First-principles data

RbDy2CuS4 in Cmcm
functional: r2SCAN+rVV10
incompressibility: 63 GPa

TiNb2Co2NiSi3(021) slab in Pnma, spin-unpolarized
functional: DFT (r2SCAN)
vacuum work function: 3.85 eV

Ba2NiH4(001) slab in Pnma, spin-unpolarized
functional: r2SCAN+rVV10
valence band maximum below the vacuum level: 1.96 eV

SrCaBN2Cl in R3m
functional: DFT (r2SCAN)
mass density: 2.93 g/cm^3
E_hull (compound itself excluded from the hull): 16 meV atom⁻¹
E_coh: 5.21 eV atom⁻¹

CsCa2W2ReO12 in C2/c
functional: DFT (r2SCAN)
volume per atom: 15.1 Å3/atom

Zr6C5Sb2 in P-3m1
functional: DFT (r2SCAN)
magnetization M: 0.00 μB/atom

YSi3 in I4/mmm
functional: DFT (r2SCAN)
volume per atom: 17.7 Å3/atom

Pt3Sb in I4/mmm, (114) surface
functional: DFT (r2SCAN)
γ_surf: 1.24 J/m2

RaTiN2 in I-42d
functional: hybrid DFT (HSE06)
theoretical minimum direct band gap: 2.69 eV
theoretical electronic band gap Eg with SOC included: 2.55 eV

NiMoPS2(0001) slab in P3m1
functional: DFT (r2SCAN)
γ_surf: 0.04 J/m2

Zr3AsSe in Pnma
functional: DFT (r2SCAN)
ΔHf: -1.22 eV atom⁻¹

Sb2TeSe2 in R-3m
functional: G0W0 with spin-orbit coupling
theoretical band gap: 0.45 eV

Cu3Se2S in P6_3/mmc
functional: r2SCAN+rVV10
ΔHf: -0.23 eV atom⁻¹

LuInF6 in Pmn21
functional: hybrid DFT (HSE06)
theoretical band gap: 6.97 eV

CuCrO4 in Imma
functional: r2SCAN+U+rVV10
modulus of rigidity: 30 GPa
tensile modulus: 79 GPa

MgInO(PO4) in Pnma
functional: hybrid DFT (HSE06)
theoretical band gap: 5.09 eV

Dy2Se2S in Immm
functional: r2SCAN+rVV10
remark: 4f levels left out
theoretical band gap: 1.31 eV

K2BaAuBO3 in P6_3/mmc, H interstitial defect
functional: the study of a defect (r2SCAN, against HSE06's band edges)
formation energy of the defect with the Fermi level at mid-gap, under growth conditions that favour it: 0.32 eV

Ba3N in P6_322
functional: DFT (r2SCAN)
ΔHf: -0.27 eV atom⁻¹

Ti8C3N4 in I4/mmm
functional: DFT (r2SCAN)
modulus of rigidity: 183 GPa
tensile modulus: 443 GPa

WC-type TaAs, H interstitial defect
functional: DFT (r2SCAN)
binding energy Eb of one inserted H atom: 0.26 eV
volume change on inserting one H atom: 1.9 Å^3
net spin moment change of the simulation cell after inserting one hydrogen atom: 0.00 μ_B

Ag4HgGe2S7 in Cc
functional: hybrid DFT (HSE06)
theoretical band gap: 1.64 eV

KBa5BiZn3Ge5O19(O2) in P21
functional: DFT (r2SCAN)
magnetization M: 0.00 μB/atom

Mg3NF3 in Pm-3m
functional: r2SCAN+rVV10
magnetization M: 0.00 μB/atom

SrNiTeO6 in P312
functional: r2SCAN+U
theoretical band gap: 1.94 eV

Ge2SiO6 in Pnma
functional: r2SCAN+rVV10
CB to CB+1 separation ΔE at the CBM k-point: 1.65 eV
smallest separation ΔE_min to the next band for near-edge hole states: 0.00 eV
minimum eigenvalue of the hole effective-mass tensor: 1.55 mₑ
hole effective mass in the heaviest direction: 10.36 mₑ
energy separation between the VBM and the opposite-spin valence band edge: 0.00 eV
VB1–VB2 splitting at the VBM: 0.19 eV

CuAlSi2N4 in Pc
functional: DFT (r2SCAN)
mass density: 4.26 g/cm^3
E_hull (compound itself excluded from the hull): 84 meV atom⁻¹
E_coh: 5.56 eV atom⁻¹

Rb2Ba4Sr2Ti7O20Cl2 in Fmm2
functional: hybrid DFT (HSE06)
theoretical minimum direct band gap: 4.16 eV

KGaAs2O7 in P-1, (1-10) surface
functional: DFT (r2SCAN)
remark: perhaps lowered by a distortion
γ_surf: 0.62 J/m2

RuTaO5 in Cc
functional: DFT (r2SCAN)
modulus of rigidity: 85 GPa
tensile modulus: 215 GPa

Sr5O4Te in Cmcm
functional: DFT (r2SCAN)
ΔHf: -2.70 eV atom⁻¹

MgIn2N2 in R-3m
functional: DFT (r2SCAN)
magnetization M: 0.00 μB/atom